Y₆GaAs₂Se₃ (space group No. 12)
functional: v2-sregTM
N(E) within ~0.4 eV of E_F: 0.300 states/eV per atom

YPdNiIn, (110) film, about 9 Å thick
functional: HSE06
calculated band gap: 0.00 eV

ZrCu₂Zn₁₀ (space group No. 2), point defect Au_{Zn} (10-fold site), 1 in 20
functional: HSE06
N(E) within ~0.4 eV of E_F: 0.262 states/eV per atom

Zr₂O (space group No. 164), point defect Oᵢ (q = 0), 27-atom cell
functional: r2SCAN-L
N(E) within ~0.4 eV of E_F: 0.380 states/eV per atom

ordered In₀.₁₂₅Al₀.₈₇₅As (space group No. 25), point defect Va_{As} (q = 0) (site 2 of 6), 32-atom cell
functional: r2SCAN
remark: doubtful
net spin magnetization integrated over the cell: 1 μ_B

omega-phase Ti, point defect Sn_{Ti} (14-fold site), 1 in 36
functional: MACE-MPA-0 (machine-learned potential)
substitution energy: -0.88 eV

LuCuAs₂ (space group No. 129), (100) surface plane, 5.7 Å film
functional: r2SCAN+SOC
remark: doubtful: it includes the strain energy of another functional's geometry
γ_surf: 1.34 J/m^2

La₂GeI₂ (space group No. 166), sheet, 3 layers
functional: PBEsol+D3(BJ)
calculated band gap: 0.16 eV

MgCu₅ (space group No. 12), (100) surface plane, 11.6 Å film
functional: r2SCAN+D3(BJ)-ATM
remark: doubtful: it includes the strain energy of another functional's geometry
γ_surf: 2.03 J/m^2

KNaZn₃O₄ (space group No. 8), point defect Va_{O} (q = 0) (next to 3 Zn), 27-atom cell
functional: r2SCAN
calculated widest band gap in the vicinity of the Fermi level: 2.275 eV
calculated HOMO-LUMO energy gap ΔE_HL: 2.275 eV

Mg₂Au₄CuSn (space group No. 166), point defect Mg_{Sn} (q = 0), 32-atom cell
functional: r2SCAN+SOC
N(E) within ~0.4 eV of E_F: 0.274 states/eV per atom

TaCo₄Al₃ (space group No. 139)
functional: HSE12
N(E) within ~0.2 eV of E_F: 0.293 states/eV per atom
electron spin polarization in an energy window around E_F: -34.74 %
largest on-site spin moment: 1.168 μ_B